Simulation summary

1. CuScSe₂ (space group C2/m, No. 12): r2SCAN optical dielectric constant 10.26, wavenumber of the softest optical phonon 72 cm^-1, highest phonon frequency at Γ with the non-analytical term correction 293 cm^-1, maximum refractive index n over all polarization directions 3.24, largest principal Born effective charge of Sc 4.49 e
2. CuAlP₄ (space group P4₁, No. 76): r2SCAN optical dielectric constant 10.44, min ω_opt(Γ) 66 cm^-1, highest phonon frequency at Γ with the non-analytical term correction 483 cm^-1
3. TiPN3 (space group Amm2): r2SCAN optical dielectric constant 6.73, min ω_opt(Γ) 78 cm^-1, highest phonon frequency at Γ with the non-analytical term correction 1174 cm^-1
4. HgC2N3 (space group P-1): r2SCAN optical dielectric constant 3.92
5. RbNa₂B₃O₆ (space group C2/c, No. 15): r2SCAN optical dielectric constant 2.32, wavenumber of the softest optical phonon 41 cm^-1, highest phonon frequency at Γ with the non-analytical term correction 1560 cm^-1, inverse effective dielectric constant (1/ε_∞ − 1/ε_0) 0.311
6. KHCO₃ (space group P1, No. 1): r2SCAN optical dielectric constant 2.17, min ω_opt(Γ) 108 cm^-1, highest phonon frequency at Γ with the non-analytical term correction 3423 cm^-1, average frequency of the IR-active modes 142 cm^-1
7. Li₂Be₂O₃ (space group C2/m, No. 12): r2SCAN optical dielectric constant 2.70, wavenumber of the softest optical phonon 232 cm^-1, highest phonon frequency at Γ with the non-analytical term correction 1069 cm^-1, inverse effective dielectric constant (1/ε_∞ − 1/ε_0) 0.262
8. LaP₃O₉ (space group C2/m, No. 12): r2SCAN optical dielectric constant 2.63, min ω_opt(Γ) -27 cm^-1, highest phonon frequency at Γ with the non-analytical term correction 1350 cm^-1
9. CaBr₂Cl₄ (space group P2/m, No. 10): r2SCAN optical dielectric constant 3.72, min ω_opt(Γ) 40 cm^-1, highest phonon frequency at Γ with the non-analytical term correction 307 cm^-1
10. Na₂CdSnTe₄ (space group I4̄2m, No. 121): r2SCAN optical dielectric constant 8.56
11. CaLu₂O₄ (space group Pnma, No. 62): r2SCAN optical dielectric constant 4.00, min ω_opt(Γ) 37 cm^-1, highest phonon frequency at Γ with the non-analytical term correction 667 cm^-1
12. NaNbO₃ (space group Pmc2₁, No. 26): r2SCAN optical dielectric constant 5.02
13. ZrF₄ (space group C2/c, No. 15): r2SCAN optical dielectric constant 2.71, wavenumber of the softest optical phonon 86 cm^-1, highest phonon frequency at Γ with the non-analytical term correction 690 cm^-1, maximum refractive index n over all polarization directions 1.67, largest principal Born effective charge of Zr 6.04 e
14. WOBr3 (space group C2/m): r2SCAN optical dielectric constant 5.48, wavenumber of the softest optical phonon 25 cm^-1, highest phonon frequency at Γ with the non-analytical term correction 747 cm^-1, maximum refractive index n over all polarization directions 2.69, largest principal Born effective charge of W 11.49 e
15. NaLiI₂ (space group I4̄2d, No. 122): r2SCAN optical dielectric constant 2.75, min ω_opt(Γ) 34 cm^-1, highest phonon frequency at Γ with the non-analytical term correction 303 cm^-1, average frequency of the IR-active modes 173 cm^-1
16. CsKV₂S₆ (space group P1, No. 1): r2SCAN optical dielectric constant 6.17, wavenumber of the softest optical phonon 38 cm^-1, highest phonon frequency at Γ with the non-analytical term correction 541 cm^-1, ν(K) for oscillation in unison with its own images 76 cm^-1
17. α-Ga2O3 (space group R-3c): r2SCAN optical dielectric constant 4.01, min ω_opt(Γ) 158 cm^-1, highest phonon frequency at Γ with the non-analytical term correction 704 cm^-1, average frequency of the IR-active modes 319 cm^-1; vs experiment: electronic permittivity = 3.69 (α, corundum)
18. LiTlCdO₃ (space group Imm2, No. 44): r2SCAN optical dielectric constant 5.91, wavenumber of the softest optical phonon 28 cm^-1, highest phonon frequency at Γ with the non-analytical term correction 531 cm^-1, ν(Li) for oscillation in unison with its own images 239 cm^-1
19. AcNbO4 (space group I41/a): r2SCAN optical dielectric constant 4.02, min ω_opt(Γ) 80 cm^-1, highest phonon frequency at Γ with the non-analytical term correction 822 cm^-1
20. Rb₂GaF₇ (space group P4/mmm, No. 123): HSE06 optical dielectric constant 2.05, min ω_opt(Γ) 27 cm^-1, highest phonon frequency at Γ with the non-analytical term correction 645 cm^-1
21. Cs2K8U5O20 (space group I4/mmm): r2SCAN optical dielectric constant 3.65
22. monoclinic Nd₂Ti₂O₇ (space group P2₁, No. 4): r2SCAN optical dielectric constant 5.08, min ω_opt(Γ) 60 cm^-1, highest phonon frequency at Γ with the non-analytical term correction 845 cm^-1, average frequency of the IR-active modes 141 cm^-1
23. K₂PtBr₄ (space group P4/mmm, No. 123): r2SCAN optical dielectric constant 3.03
24. HgMoO₄ (space group C2/c, No. 15): r2SCAN optical dielectric constant 5.13
25. LiAlH₄ (space group I4̄, No. 82): r2SCAN optical dielectric constant 2.23, min ω_opt(Γ) 242 cm^-1, highest phonon frequency at Γ with the non-analytical term correction 1898 cm^-1, average frequency of the IR-active modes 449 cm^-1
26. Na₂ZnCl₄ (space group I4̄2m, No. 121): r2SCAN optical dielectric constant 2.51, wavenumber of the softest optical phonon 64 cm^-1, highest phonon frequency at Γ with the non-analytical term correction 308 cm^-1, ν(Na) for oscillation in unison with its own images 141 cm^-1
27. TlAu(CN)4 (space group C2/m): r2SCAN optical dielectric constant 2.78, min ω_opt(Γ) 27 cm^-1, highest phonon frequency at Γ with the non-analytical term correction 2255 cm^-1
28. KNaB₂O₄ (space group R3, No. 146): r2SCAN optical dielectric constant 2.34, wavenumber of the softest optical phonon 68 cm^-1, highest phonon frequency at Γ with the non-analytical term correction 1560 cm^-1, inverse effective dielectric constant (1/ε_∞ − 1/ε_0) 0.281
29. BaGa₁₂O₁₉ (space group P6₃mc, No. 186): r2SCAN optical dielectric constant 3.94, min ω_opt(Γ) 45 cm^-1, highest phonon frequency at Γ with the non-analytical term correction 753 cm^-1, average frequency of the IR-active modes 212 cm^-1
30. orthorhombic YCoO₃: r2SCAN optical dielectric constant 8.15, min ω_opt(Γ) 122 cm^-1, highest phonon frequency at Γ with the non-analytical term correction 658 cm^-1
31. BiTeBr (space group Pnma): r2SCAN optical dielectric constant 10.83
32. CdHfF₆ (space group R3̄, No. 148): r2SCAN optical dielectric constant 2.12, min ω_opt(Γ) 76 cm^-1, highest phonon frequency at Γ with the non-analytical term correction 637 cm^-1